Simulation summary

r2SCAN+U predicts that Mn2 Ni3 O24 P6 Sb1 (P1) has a mean Bader charge (Ni) of 1.51 e, a mean Bader charge (Mn) of 1.90 e, a mean Bader charge (Sb) of 3.22 e, a mean Bader charge (P) of 3.89 e and a mean Bader charge (O) of -1.45 e.
DFT (r2SCAN) gives Sc2ZrInO (P4/mmm) a mean Bader charge (Sc) of 1.33 e, a mean Bader charge (Zr) of 0.95 e, a mean Bader charge (In) of -2.03 e and a mean Bader charge (O) of -1.58 e.
DFT (r2SCAN) predicts that As1 La1 Ni1 Pd1 Sb1 (P4/nmm) has a mean Bader charge (La) of 1.59 e, a mean Bader charge (Ni) of -0.16 e, a mean Bader charge (Pd) of -0.57 e, a mean Bader charge (Sb) of -0.26 e and a mean Bader charge (As) of -0.60 e.
r2SCAN+rVV10 predicts that Fr3MgH5 (I4/mcm) has a mean Bader charge (Fr) of 0.78 e, a mean Bader charge (Mg) of 1.60 e and a mean Bader charge (H) of -0.79 e.
DFT (r2SCAN) gives Cs5 F6 K1 (C2/m) a mean Bader charge (Cs) of 0.89 e, a mean Bader charge (K) of 0.89 e and a mean Bader charge (F) of -0.89 e.
DFT (r2SCAN) gives Cu2 In1 Sc6 (Immm) a mean Bader charge (Sc) of 1.12 e, a mean Bader charge (Cu) of -2.14 e and a mean Bader charge (In) of -2.44 e.
DFT (r2SCAN) predicts that Nb1 Ru5 Ta6 (Immm) has a mean Bader charge (Ta) of 1.03 e, a mean Bader charge (Nb) of 0.06 e and a mean Bader charge (Ru) of -1.25 e.
r2SCAN+rVV10 gives C16H16BrNO5 (P21) a mean Bader charge (C) of 0.27 e, a mean Bader charge (H) of 0.13 e, a mean Bader charge (O) of -1.10 e, a mean Bader charge (N) of -0.71 e and a mean Bader charge (Br) of -0.12 e.
DFT (r2SCAN) gives SrRuRhP2 (I-4m2) a mean Bader charge (Sr) of 1.46 e, a mean Bader charge (Ru) of -0.09 e, a mean Bader charge (Rh) of -0.29 e and a mean Bader charge (P) of -0.54 e.
DFT (r2SCAN) gives MnHf4S8 (R-3m) a mean Bader charge (Mn) of 1.27 e, a mean Bader charge (Hf) of 2.12 e and a mean Bader charge (S) of -1.22 e.
DFT (r2SCAN) predicts that orthorhombic Gd2TiO5 has a mean Bader charge (Gd) of 2.17 e, a mean Bader charge (Ti) of 2.32 e and a mean Bader charge (O) of -1.33 e.
r2SCAN+rVV10 gives Mg1 Na1 Sb1 (P4/nmm) a mean Bader charge (Na) of 0.83 e, a mean Bader charge (Mg) of 1.54 e and a mean Bader charge (Sb) of -2.37 e.